transition-state theory on r²SCAN+rVV10 run on bare WC(0001), ending in W, reaction SiMe3(NMe2) → SiMe3* + NMe2* (SiMe3(NMe2) = (dimethylamino)trimethylsilane), surface cell area 0.88 nm², p = 10 Pa (remark: this method missed its lab check on sticking probabilities; a higher saddle may lie on the way; a lower, reacted state exists; an unconfirmed saddle; crowded by its periodic images; with estimated vibrations) finished: lg(r_net / s⁻¹) per site, competing pathways excluded, T = 150 °C = 3.9, lg(r_net / s⁻¹) per site, competing pathways excluded, T = 250 °C = 2.8, lg(r_net / s⁻¹) per site, competing pathways excluded, T = 350 °C = 1.6, lg(r_net / s⁻¹) per site, competing pathways excluded, T = 450 °C = 0.4
r2SCAN run on polar orthorhombic (space group No. 29) ZrO₂ co-substituted with Y (12.5% of cation sites) and Ti (6.25% of cation sites) plus compensating O-site vacancies (3.12% of O sites), 0 GPa, Zr₂₆Y₄Ti₂O₆₂ quasirandom supercell, single configuration, single domain, 1-axis on the long axis, 3-axis on the polarization vector as defined from cubic fluorite (remark: not checked against measurements; the polar phase is strongly distorted) finished: e33 = -0.50 C/m2, e31 = -0.63 C/m2, e32 = -0.63 C/m2, e15 = -0.01 C/m2, e24 = 0.83 C/m2
rev-vdW-DF2 with HSE06 band edges run on anatase TiO2 in I41/amd, Ru on Ti's site, with the pure elements as reservoirs (remark: not checked against measurements) finished: formation energy with the Fermi level at midgap = 6.93 eV, most stable charge state with the Fermi level at midgap = 1 e
LC-ωPBE-D3(BJ)/SMD//B3LYP-D4 with no outer waters run on aqueous conversion of [V(H2O)6]³⁺ (octahedral, triplet) to [V(H2O)7]³⁺ (capped octahedral, triplet), water gained or lost referenced to the liquid (remark: not checked against measurements) finished: Gibbs energy change under standard-state conditions at 25 °C = 40.8 kJ/mol
ωB97M-V/SMD//B3LYP-D4 with no outer waters run on the aqueous conversion of [Co(HO2)2(H2O)3] (trigonal bipyramidal, quartet, ligand bound by 2 O, protonated at O ×2) to [Co(HO2)2(H2O)4] (octahedral, quartet, ligand bound by 2 O, protonated at O ×2), balanced by liquid water; ligand, in any protonation state: peroxide (remark: not checked against measurements) finished: Gibbs energy change under standard-state conditions at 25 °C = 4.4 kJ/mol
RPBE//rev-vdW-DF2 run on the reaction HCO* → CO* + H* on Ir(111) (remark: not checked against measurements) finished: reaction energy with each species adsorbed separately = -1.24 eV
RPBE on r²SCAN+rVV10 geometries run on zero-bias MIM junction of FE HfO₂(001) (Pca2_1) with Pd(111) on both sides, 8 cation layers, mismatch taken up by straining the fcc Pd, abrupt interfaces, no domain walls, P = 0 taken at cubic fluorite (remark: the same calculation in r2SCAN+rVV10 missed its lab check; the electrode is strained by up to 5.3%; an electrode reconstructed; includes any change in the interface's bonding) finished: change in the interfacial barrier E_C − E_F on ferroelectric switching (P away from minus toward the electrode) = -0.38 eV
HSE06 run on wurtzite Zn₀.₆₇Mg₀.₃₃O doped with Na on 4.17% of cation sites and charge-compensated by vacancies on 2.08% of the O sites, cell and ions relaxed to zero stress, single Zn₃₀Mg₁₆Na₂O₄₇ SQS cell (remark: not checked against measurements) finished: open-circuit longitudinal sound velocity along the c axis = 6.65 km/s
LAK on r²SCAN geometries run on hexagonal SiC (4H, P6₃mc) with 1.0×10²¹ In atoms/cm³ occupying 2.08% of the C positions, ordered array of neutral impurities on hexagonal (h) sites, 4 nearest-neighbor Si, pure host's r2SCAN lattice, local symmetry 3m, spin-orbit coupling neglected (remark: not checked against measurements; another form is close in energy, and other methods may prefer it) finished: calculated dopant-induced band-gap change ΔE_g between host-derived band edges = 0.163 eV
scalar-relativistic r²SCAN run on Rb–Te pair (neutral atoms, isolated), most stable electronic state found within the spin-unrestricted approach finished: ⟨S²⟩ at 0.7 Å = 0.75, ⟨S²⟩ at 0.8 Å = 0.75, ⟨S²⟩ at 0.9 Å = 0.75, ⟨S²⟩ at 1 Å = 0.75, ⟨S²⟩ at 1.1 Å = 0.75, ⟨S²⟩ at 1.2 Å = 0.75
r2SCAN run on hexagonal Ru in P6₃/mmc, Zn replacing Ru at the I_2 fault, (0001) plane, (remark: this method missed its lab check; the reference site may not be converged) finished: change in fault energy per 1% of sites, estimated for a dilute random solid solution = -24.7 mJ/m²
HSE06 run on interfacial Si dangling bond with two Si and one Ge neighbours at HfO₂/SiO₂ on Si₀.₅Ge₀.₅(001) coherently strained to Si, depth 0.6 Å in Si₀.₅Ge₀.₅, interface 4 = lower (001) Si₀.₅Ge₀.₅ face meeting SiO₂ (remark: one site in one model; shallow levels aren't counted) finished: most stable defect charge state with the Fermi energy at the valence-band maximum of Si₀.₅Ge₀.₅ = 0.00 e, stable charge q at the Si₀.₅Ge₀.₅ conduction-band edge Fermi level position = -1 e
r²SCAN+rVV10 run on AlN(0001), with NH2 on three in four of the top Al atoms and NH3 on the rest, carrying the product of N-H* + Ru(EtCp)2 → N-Ru(EtCp)* + EtCpH, reaction Ru(EtCp)* + H2 → RuH* + EtCpH, lateral cell area: 1.00 nm² (remark: not checked against measurements; the polar slab has an unscreened field; the precursor's own reaction is doubtful; the reference surface relaxed to a lower form) finished: ΔE_rxn (separated reactants → adsorbed products) = 0.96 eV
optB88-vdW//rev-vdW-DF2 run on reaction MoH2Cp2* + H* → MoHCp2* + H2* on Mo(110) precovered with 11.4 H per nm², simulation cell of 1.75 nm² in the surface plane (remark: the same calculation in rev-vdW-DF2 missed its lab check on clean surfaces' barriers; an adsorbed state may be short-lived; the barrier may be far too high, as the path may not begin at the reactant's lowest pose) finished: barrier height from the separately adsorbed reactants = 2.95 eV
scalar-relativistic ωB97M-V run on Ru–Pd pair (neutral atoms, isolated), lowest-energy state found, with respect to the isolated atoms (remark: not checked against measurements) finished: potential energy of interaction with the atoms 1.4 Å apart = 29.23 eV, potential energy of interaction with the atoms 1.5 Å apart = 17.86 eV, potential energy of interaction with the atoms 1.6 Å apart = 10.58 eV, potential energy of interaction with the atoms 1.8 Å apart = 3.259 eV, potential energy of interaction with the atoms 2 Å apart = -0.046 eV, potential energy of interaction with the atoms 2.2 Å apart = -1.071 eV
ωB97M-V/SMD//B3LYP-D4 run on Si nitride Si-N scission by HF (SiF₃-NHSiH₃ cluster, aqueous phase), microsolvated by 3 extra waters, 1 mol/L etchant, associative route (remark: this method missed its lab check) finished: ΔG(separated reactants → adduct IM3) at 25 °C = -49.9 kJ/mol, G(TS4) − G(separated reactants) for Si–N cleavage with H transfer at 25 °C = -4.1 kJ/mol, relative free energy of the product complex (PC) at 25 °C, with the sum of the isolated reactants set to zero = -63.0 kJ/mol
DD-RSH-CAM run on 3C-SiC in F-43m, Zn on C's site finished: nearest-neighbour distance d_NN of Zn (neighbour: Si), charge 0 = 2.17 Å, magnitude of the Zn displacement from its lattice site for defect charge 0 = 0.06 Å, nearest-neighbour distance d_NN of Zn (neighbour: Si), charge -1 = 2.14 Å, magnitude of the Zn displacement from its lattice site for defect charge -1 = 0.04 Å
r²SCAN+rVV10 run on a regular Zr-O bond near the interface of amorphous ZrO2 on amorphous SiO2, 2.1 Å into the amorphous ZrO2 from interface 1, total charge 0, reaction: Zr-O + H2 → Zr-H + H-O (remark: one path at one site in one model; not checked against measurements) finished: barrier for the forward reaction = 2.23 eV, reverse barrier = 0.32 eV, energy difference between final and initial states, E_f − E_i = 1.91 eV
LDA run on antipolar orthorhombic Pbca Hf₀.₅Zr₀.₅O₂ with a bismuth cation fraction of 18.8% and a compensating oxygen-vacancy concentration of 4.69% of O sites, cell and ions relaxed to zero stress, single Hf₁₃Zr₁₃Bi₆O₆₁ SQS cell (remark: not checked against measurements) finished: minimum pseudocubic lattice parameter = 5.017 Å, intermediate-length cell edge in the pseudocubic setting = 5.106 Å, longest edge of the pseudocubic cell = 5.272 Å
B3LYP-D4/C-PCM run on the third transition state in the aqueous cleavage of the Nb-N bond of NbO(OH)2-NHNbO(OH)2 (a cluster model of the oxidised surface of a nitride of Nb) by H3PO4, 3 further explicit waters, etchant at 1 mol/L, a path on which the metal first binds the new group; at this point: Nb-O forms finished: interatomic distance r(Nb-N) for the bond to the departing group = 2.184 Å, imag. freq. (abs. value) = 78 cm-1, Nb-O distance (forming bond) = 2.833 Å, angle of the bond being formed to the leaving-group bond = 88 deg
r²SCAN+rVV10 run on (112̄0)-plane 180° domain wall of wz-CuI, armchair inversion domain boundary, +3% biaxial strain perpendicular to the c axis (remark: not checked against measurements) finished: wall energy = 37.9 mJ/m², areal energy barrier for rigid domain-wall motion by one step = 61.2 mJ/m², depinning field for rigid motion of the whole domain wall at 0 K = 22 MV/cm, polarization change across the domain wall = 49.4 μC/cm2
B2GP-PLYP-D3(BJ)//ωB97X-D3(BJ) run on gaseous TiOI⁻, triplet, anion of: iodooxotitanium (remark: the singlet is spin-contaminated, so the true gap is probably about twice this) finished: ΔE_elec(singlet − triplet) = 0.18 eV
ωB97X-D3(BJ) run on gaseous SeO(OH), name: hydroxooxoselenium finished: harmonic frequency ω_1 (of 6 modes, lowest first) = 200 cm-1, harmonic frequency ω_2 (of 6 modes, lowest first) = 302 cm-1, harmonic frequency ω_3 (of 6 modes, lowest first) = 696 cm-1, harmonic frequency ω_4 (of 6 modes, lowest first) = 986 cm-1, harmonic frequency ω_5 (of 6 modes, lowest first) = 1053 cm-1, harmonic frequency ω_6 (of 6 modes, lowest first) = 3798 cm-1
LAK on r²SCAN geometries run on amorphous mixed oxide of indium, gallium and zinc in the atomic proportions 4:2:3, O atom (bonded to 3 Zn; to 1 Ga and 3 Zn without the defect; 3.91 Å from the defect) at interstitial H (charge -1; as a hydroxyl; nearest metals Zn at 2.4 Å, Zn at 2.6 Å, Ga at 2.7 Å, In at 2.8 Å and In at 2.8 Å) (remark: such values missed their lab check; a learned potential made the glass; metals trap two of the electrons, and in HSE06 such forms are almost never as stable as charge +1) finished: oxygen-17 quadrupolar coupling C_Q = 3.88 MHz